First-principles data

RPBE//r2SCAN+rVV10 predicts that the reaction 1/2 N2(g) → N(surface) on initially bare Ni(100), after adsorbing 4.2 N per nm² (0.96 nm² cell) (remark: r2SCAN+rVV10 missed its lab check; its electronic state is in doubt) has a mean reaction energy (from zero up to this coverage) of -0.57 eV and a mean reaction energy (from 1.0 per nm² up to this coverage) of -0.58 eV. HSE06//r2SCAN+rVV10 gives the reaction N(surface) + 3/2 F2(g) → 3 F(surface) + 1/2 N2(g) on F/NH-terminated β-Si3N4(0001) surface (6.0 F and 6.0 NH per nm²) after replacement of 1.3 N atoms per nm² with 3 F each (1.50 nm^2 surface supercell) (remark: not checked against measurements; a rebuilt layer, which a real surface needn't reach) a mean reaction energy (from zero up to this coverage) of -9.53 eV. HSE06//r2SCAN+rVV10 gives the reaction OH(surface) + HCl(g) → Cl(surface) + H2O(g) on α-quartz SiO2(0001), 9.7 geminal silanols/nm², after 9.7 OH/nm² were exchanged for Cl (1.44 nm^2 surface supercell) (remark: not checked against measurements; a rebuilt layer, which a real surface needn't reach) a mean reaction energy (from zero up to this coverage) of 0.57 eV and a mean reaction energy (from 6.3 per nm² up to this coverage) of 0.74 eV. RPBE//r2SCAN+rVV10 predicts that the reaction HCl(g) → HCl(surface, split or whole) on initially adsorbate-free monoclinic HfO2(-111) after uptake of 1.5 HCl per nm² (1.31 nm^2 surface supercell) (remark: not checked against measurements) has a mean reaction energy (from zero up to this coverage) of -1.22 eV and a mean reaction energy (from 0.8 per nm² up to this coverage) of -1.19 eV. HSE06//r2SCAN+rVV10 predicts that the reaction O(surface) + 2 HF(g) → 2 F(surface) + H2O(g) on initially bare ZrO2(-111) (monoclinic phase), 6.8 O/nm² exchanged, 2 F in for every O out (1.33 nm^2 surface supercell) (remark: not checked against measurements) has a mean reaction energy (from zero up to this coverage) of -1.63 eV and a mean reaction energy (from 5.3 per nm² up to this coverage) of -1.07 eV. HSE06//r2SCAN+rVV10 gives the reaction 1/2 H2(g) → H(surface) on (10-10) face of wurtzite-phase ZnO, initially adsorbate-free, following hydrogen uptake of 17.9 atoms/nm² (1.34 nm^2 surface supercell) (remark: not checked against measurements; a rebuilt layer, which a real surface needn't reach) a mean reaction energy (from zero up to this coverage) of -0.19 eV and a mean reaction energy (from 11.9 per nm² up to this coverage) of -0.02 eV. r2SCAN+rVV10 gives the reaction HF(g) → F(surface) + 1/2 H2(g) on initially bare InP(110), after adsorbing 20.4 F per nm² (1.47 nm² cell) (remark: this method missed its lab check on metals; a rebuilt layer, which a real surface needn't reach) a mean reaction energy (from zero up to this coverage) of -0.68 eV. rev-vdW-DF2//r2SCAN+rVV10 gives the reaction HCl(g) → HCl(surface, split or whole) on AlN(10-10), with one NH2 on each top Al and one H on each top N, after adsorbing 1.1 HCl per nm² (0.93 nm² cell) (remark: not checked against measurements) a mean reaction energy (from zero up to this coverage) of -1.48 eV. rev-vdW-DF2//r2SCAN+rVV10 predicts that the reaction HCl(g) → Cl(surface) + 1/2 H2(g) on initially bare Al(100), after adsorbing 0.8 Cl per nm² (1.27 nm² cell) (remark: r2SCAN+rVV10 missed its lab check) has a mean reaction energy (from zero up to this coverage) of -1.21 eV. HSE06//r2SCAN+rVV10 gives the reaction O(surface) + 2 HF(g) → 2 F(surface) + H2O(g) on initially bare amorphous Al2O3, after replacing 9.9 O per nm² by 2 F each (1.11 nm² cell) (remark: not checked against measurements; a rebuilt layer, which a real surface needn't reach; one patch of a glass that a learned potential made; the slab may be too thin) a mean reaction energy (from zero up to this coverage) of -1.62 eV and a mean reaction energy (from 7.2 per nm² up to this coverage) of -1.22 eV. r2SCAN+rVV10 predicts that the reaction 1/2 H2(g) → H(surface) on MoS2 monolayer with an H adatom density of 1.4 nm⁻² (1.40 nm^2 surface supercell) (remark: not checked against measurements) has a mean reaction energy (from zero up to this coverage) of 1.49 eV. RPBE//r2SCAN+rVV10 predicts that the reaction 1/2 S2(g) → S(surface) on Cu(111) surface carrying 6.1 adsorbed sulfur atoms per nm², with no termination before adsorption (0.66 nm^2 surface supercell) (remark: r2SCAN+rVV10 missed its lab check) has a mean reaction energy (from zero up to this coverage) of -1.38 eV and a mean reaction energy (from 4.6 per nm² up to this coverage) of -1.08 eV.